DFT results

* intermediate minimum on the potential energy surface for the gas-phase ligand exchange TaCl5 + AlH(CH3)2 → TaHCl4 + Al(CH3)2Cl, spin multiplicity 1, containing both the breaking and the forming bonds: ωB97X-D3(BJ) entropy at 298 K and 1 bar relative to the separated reactants -169.4 J/(mol K), Ta-Al distance (additional bond between the two reactants) 3.11 Å, Ta-Al Mayer bond order (additional bond between the two reactants) 0.16, total Hirshfeld charge on the first reactant's atoms 0.03 e
* CH4/W(110): optB88-vdW//rev-vdW-DF2 (remark: the same calculation in rev-vdW-DF2 missed its lab check on binding energies) harmonic free energy of adsorption at 10 Pa (200 °C) 0.62 eV, harmonic free energy of adsorption at 10 Pa (300 °C) 0.77 eV, harmonic free energy of adsorption at 10 Pa (400 °C) 0.91 eV
* amorphous In-Ga-Zn oxide (In:Ga:Zn = 3:1:1), O atom (bonded to 1 In, 1 Ga and 1 Zn; 2.53 Å from the defect) at an O vacancy (charge +2; the missing O was bonded to 1 In and 2 Ga; nearest metals Ga at 2.0 Å, In at 2.1 Å, Ga at 2.3 Å, Zn at 2.7 Å and In at 3.4 Å): r2SCAN (remark: not checked against measurements; a learned potential made the glass; without the cell's charged background, about 0.2 eV higher per unit of positive charge; with the core hole its sign may differ) initial-state O 1s binding-energy shift (relative to its element's mean in the defect-free film) -0.11 eV, initial-state O 1s binding-energy shift (relative to the same atom without the defect) 0.19 eV
* Y-substituted polar orthorhombic Hf0.25Zr0.75O2 with Y on 12.5% of cation sites and 3.12% of the O sites vacant to compensate it, mechanically free, single Zr21Hf7Y4O62 SQS, monodomain, long axis as 1, polarization as 3, sign of P taken from the fluorite reference: r2SCAN (remark: not checked against measurements; a more distorted form of the stress-free polar phase is lower) elastic constant C44 62 GPa, elastic constant C55 61 GPa, elastic constant C66 96 GPa
* IGZO [P2/m, monoclinic], pair made of Hf substituting for In and interstitial O (Hf_{In}–O_{i}), ordered cations, ground-state configuration in each charge state: r2SCAN (remark: the supercell may bias an open shell's anisotropy; not checked against measurements) slope of the formation energy with tensile biaxial strain in the (001) plane (charge +2, Fermi level at the valence band top) 118 meV/%, slope of the formation energy with tensile strain under uniaxial stress along [100] (charge +2, Fermi level at the valence band top) -15 meV/%
* interstitial H in amorphous Ga-Zn oxide (Ga:Zn = 1:2), 156-atom sample no. 3: DD-PBE0 (remark: a learned potential made the glass; the activation energy is too high, to judge by measurements) long-range migration barrier from the deepest site (charge +1) 1.67 eV
* gas-phase reaction Al(CH3CH(CH2)CH3)2(EtCp) → Al(CH3CH(CH2)CH3)(EtCp) + CH3CH(CH2)CH3: RPBE//PBE0-D3(BJ) (remark: not checked against measurements) reaction enthalpy at 298 K 241.5 kJ/mol
* gas-phase reaction MoOCl4 + C6H5OH → Mo(OC6H5)(OH)Cl4, second reactant: a molecular model of a phenolic hydroxyl; surface modeled: an oxidised carbon mask, or a resist: transition-state theory with Eckart tunneling on ωB97M-V//ωB97X-D3(BJ) (remark: not checked against measurements) log10 of the rate constant in cm³ molecule⁻¹ s⁻¹ (100 °C, high-pressure limit) -30.9, log10 of the rate constant in cm³ molecule⁻¹ s⁻¹ (200 °C, high-pressure limit) -27.8, log10 of the rate constant in cm³ molecule⁻¹ s⁻¹ (300 °C, high-pressure limit) -25.7, log10 of the rate constant in cm³ molecule⁻¹ s⁻¹ (400 °C, high-pressure limit) -24.2
* methylated amorphous SiO2 (a model of SiOCH), with 2.8 Si-CH3 and 1.4 OH per nm², reaction O-H* + TiCl4 → O-TiCl3* + HCl, 1.45 nm² cell: HSE06-D3(BJ)//r2SCAN+rVV10 (remark: r2SCAN+rVV10 missed its lab check on barriers; one patch of a glass that a learned potential made; the slab may have a lower form) activation barrier (from the adsorbed state) 0.60 eV, transition-state energy (relative to the separated reactants) -0.10 eV
* amorphous indium gallium zinc oxide (In:Ga:Zn = 4:2:3 in atomic ratio) with interstitial hydrogen: r2SCAN + transition-state theory (remark: a learned potential made the glass; the activation energy is too high, to judge by measurements) standard deviation over samples of the activation energy of the defect's diffusivity (charge +1, 100 to 400 °C) 0.13 eV
* gaseous Ru(C4H6)⁻, doublet, anion of: (butadiene)ruthenium: r2SCAN-D4//ωB97X-D3(BJ) electronic energy of the quartet relative to the doublet 0.15 eV
* gas-phase electron-impact dissociative ionization e + InCl2(NH3) → InCl(NH3)⁺ + Cl + 2e: B2GP-PLYP-D3(BJ)//ωB97X-D3(BJ) (remark: not checked against measurements) thermochemical threshold energy at 0 K 10.37 eV
* gas-phase electron-impact dissociative ionization e + WF5(NCO) → WF4(NCO)⁺ + F + 2e: B2GP-PLYP-D3(BJ)//ωB97X-D3(BJ) (remark: not checked against measurements) thermochemical threshold energy at 0 K 13.16 eV
* reaction in which HF, acting with the H3O⁺ cation, splits the Ti–O bond of Ti(OH)3–OSi(OH)3 (a cluster model of titanium silicate) in water, route starting with metal binding of the new group, in 1 M pre-associated etchant with 3 extra explicit solvent waters: r2SCAN-D4/SMD//B3LYP-D4 (remark: this method missed its lab check; the metal has fewer neighbors than in many solids, so may react far more easily than its film; the metal may hold too few waters; ωB97M-V's barriers on metals are below measured ones; forms with a further bridge, which can be much lower, were left out) Gibbs energy barrier at 25 °C (largest rise from the reactants or any minimum reached first) 32.0 kJ/mol, log10 of the Eyring rate per bond in s⁻¹ (25 °C, 1 mol/L of preassociated etchant) 7.2
* gallium arsenide, P in an interstitial position (P_{i}): HSE06 (remark: a lower state may be missing; this method missed its lab check) highest stable charge 1 e, lowest stable charge -1 e
* clean Si(001)-(2×1) with one Ga atom in the nearest equivalent top-layer site not bonded to the reaction site, reaction GeH4(g) → GeH3* + H* (dissociative adsorption) at the two atoms of one dimer (bare Si and bare Si), surface supercell of 2.36 nm²: RPBE//r2SCAN+rVV10 (remark: not checked against measurements) adsorption energy before reaction (negative if bound) 0.04 eV, reaction energy (from the separated reactants to the product) -1.81 eV
* amorphous Al2O3 with 7.2×10¹⁴ OH/cm², reaction [C2H3O2]* + MoO2Cl2 → Cl* + [C2H3O2]MoO2Cl* at a full inhibitor layer of acetic acid (bound by AcOH + OH* → C2H3O2* + H2O; 5.4 per nm²), less one molecule per cell,, 1.11 nm² slab cell, gas phase at 10 Pa: transition-state theory on HSE06-D3(BJ)//r2SCAN+rVV10 (remark: not checked against measurements; one patch of a glass that a learned potential made; the reference layer relaxed to a lower form; the slab has a lower form; with estimated vibrations) log10 of the rate constant of the reaction from the adsorbed state in s⁻¹ (400 °C) 1.9
* germanium dangling bond backed by three germanium atoms near the interface between nitrided GeO2 and (001) germanium, 0.9 Å into the Ge from interface 2, total charge 0, reaction: Ge• + H2 → Ge-H + H: r2SCAN+rVV10 + transition-state theory with a kT/h prefactor (remark: one path at one site in one model; the released atom ends up bonded, not free; not checked against measurements) log10 of the zero-point-corrected forward rate per second (at 125 °C) -5.7, log10 of the zero-point-corrected forward rate per second (at 400 °C) 2.2, log10 of the zero-point-corrected reverse rate per second (at 125 °C) 5.8, log10 of the zero-point-corrected reverse rate per second (at 400 °C) 8.9
* gaseous Ag(allyl)⁺, doublet, cation of: (allyl)silver: ωB97X-D3(BJ) Hirshfeld charge on the Ag atom 0.70 e, Hirshfeld charge on the allyl ligand 0.30 e, Hirshfeld spin population on the Ag atom 0.12, Hirshfeld spin population on the allyl ligand 0.88
* bare Cu(111), reaction [C4H9S]* + CoCp2 → C5H5* + [C4H9S]Co(C5H5) (CoCp2 = bis(cyclopentadienyl)cobalt) at a full inhibitor layer of butanethiol (bound by BuSH → C4H9S* + ½ H2; 6.1 per nm²), less one molecule per cell,, 1.48 nm² cell: rev-vdW-DF2//r2SCAN+rVV10 (remark: not checked against measurements; the separated products may be too high) reaction energy (from the separated reactants to the separated products) 2.63 eV
* N3≡Si• dangling bond near the Si3N4/Al0.25Ga0.75N polar-face interfaces, a-Si3N4/Al0.25Ga0.75N(000-1) N-face, interface 2, 1.0 Å into the a-Si3N4: HISS (remark: one site in one model; the same calculation in HSE06 missed its lab check) effective correlation energy U (charge 0) 0.45 eV
* gas-phase reaction between SiHCl3 and CH3 yielding SiHCl2 and CH3Cl by abstraction: transition-state theory with Eckart tunneling on ωB97M-V//ωB97X-D3(BJ) log10 of the rate constant in cm³ molecule⁻¹ s⁻¹ (100 °C, high-pressure limit) -31.8, log10 of the rate constant in cm³ molecule⁻¹ s⁻¹ (200 °C, high-pressure limit) -27.7, log10 of the rate constant in cm³ molecule⁻¹ s⁻¹ (300 °C, high-pressure limit) -25.0, log10 of the rate constant in cm³ molecule⁻¹ s⁻¹ (400 °C, high-pressure limit) -23.1
* amorphous indium-gallium oxide (1:2 In:Ga), metal with the most spin at an O vacancy holding one H (charge 0; with one electron trapped on metals): HSE06 on r2SCAN geometries (remark: not checked against measurements; a learned potential made the glass; this method's Ga and In couplings were 30 to 70% too small in two measured radicals; the isotropic part lacks core polarization; such forms are almost never the stable ones) isotropic ¹¹⁵In hyperfine coupling (mean over 4 sites where that is In) 6655 MHz, isotropic ¹¹⁵In hyperfine coupling (lowest of 4 sites where that is In) 2667 MHz, isotropic ¹¹⁵In hyperfine coupling (highest of 4 sites where that is In) 9128 MHz, scatter (1σ) of the isotropic ¹¹⁵In hyperfine coupling (over 4 sites where that is In) 2795 MHz
* free pair of neutral indium and barium atoms, lowest-lying state found, central collision (b = 0), energy in the centre-of-mass frame: scalar-relativistic MP2 (remark: not checked against measurements) distance of closest approach (at 1000 eV) 0.740 Å, distance of closest approach (at 3000 eV) 0.533 Å
* loss of one Cl atom from adsorbed Hf(NH2)Cl3 to the Hf/N-terminated HfN(100) surface, leaving Hf(NH2)Cl2* and Cl*: harmonic transition-state theory on rev-vdW-DF2 (remark: this method missed its lab check on barriers; the program warned about an electronic state) log10 of the forward rate constant in s⁻¹ (200 °C) 0.7, log10 of the forward rate constant in s⁻¹ (300 °C) 2.9, log10 of the forward rate constant in s⁻¹ (400 °C) 4.4, log10 of the backward rate constant in s⁻¹ (300 °C, per site at unit coverages) 9.3
* amorphous indium-gallium oxide (3:1 In:Ga), In atom (neighbours O at 2.11, 2.13, 2.16, 2.23 and 2.26 Å; nearest metal In at 3.24 Å; 2.22 Å from the defect) with the most spin in its sphere at an O vacancy (charge +1; the missing O was bonded to 4 In; nearest metals In at 2.2 Å, In at 2.3 Å, In at 2.3 Å, In at 2.4 Å and In at 3.6 Å): r2SCAN (remark: a learned potential made the glass; it may ionize in a larger cell; this form is never the stable one in HSE06) net s spin on the atom (in its PAW sphere) 0.032 electrons, net p spin on the atom (in its PAW sphere) 0.023 electrons, net d spin on the atom (in its PAW sphere) 0.006 electrons
* short-circuited thin-film capacitor of (001)-oriented P4mm BaTiO3 contacted by the SrO planes of two SrRuO3(001) electrodes, 17 cation planes thick, ending in TiO2, cubic perovskite SrRuO3 strained to fit the film, abrupt single-domain model, with Al in place of all the outermost cations at its top interface, polarized toward the top interface, at the interface that the polarization points away from: r2SCAN+rVV10 (remark: not checked against measurements) areal density of contacts from the film's Ti to the electrode's Sr 25.4 per nm², shortest length of contacts from the film's Ti to the electrode's Sr 3.40 Å, mean length of contacts from the film's Ti to the electrode's Sr 3.40 Å, areal density of contacts from the film's Ba to the electrode's Sr 6.4 per nm², shortest length of contacts from the film's Ba to the electrode's Sr 3.91 Å, mean length of contacts from the film's Ba to the electrode's Sr 3.91 Å
* parallel bilayer of BN midway between Ab Bc and Ab Ca stacking, stacking read from the bottom up, capitals denote anions, perpendicular displacement field D/ε0, positive from bottom to top, ions clamped: rev-vdW-DF2 (remark: not checked against measurements) energy relative to Ab Bc stacking at 2 V/nm 4.98 meV per unit cell
* reaction Zr(CH3NCH2)* → Zr* + CH3NCH2* on Si-terminated ZrSi2(021) (axes c < a < b): RPBE//rev-vdW-DF2 activation barrier from the adsorbed reactant 1.52 eV
* splitting of the silicon model compound SiH2(OH)-SiH(SiH3)2 at the Si-Si bond by the F⁻ anion in water, 3 additional explicit H₂O, etchant at 1 mol L⁻¹, associative reaction path: ωB97M-V/C-PCM//B3LYP-D4 (remark: this method missed its lab check; in ωB97M-V/SMD it lies below a neighboring minimum, so is no barrier from that side) Gibbs energy of the second transition state relative to the separated reactants (Si-Si breaks, 25 °C) 19.5 kJ/mol
* aqueous cleavage of the Si-B bond of Si(OH)3-BH3⁻ (a cluster model of boron-doped silicon) by OH⁻, 3 further explicit waters, etchant at 1 mol/L, an alternative to the lowest path found, dissociative path: ωB97M-V/SMD//B3LYP-D4 (remark: this method missed its lab check; continuum solvation is poor at so high a charge) Gibbs energy barrier at 25 °C (largest rise from the reactants or any minimum reached first) 161.5 kJ/mol
* SiH_ads → H_ads + Si_ads on the (321) surface of molybdenum: rev-vdW-DF2 Si-H distance in the transition state (breaking bond) 1.81 Å, magnitude of the transition state's imaginary frequency (rigid slab) 309 cm-1, net Bader charge on the adsorbate in the transition state -0.54 e, zero-point correction to the forward barrier -0.03 eV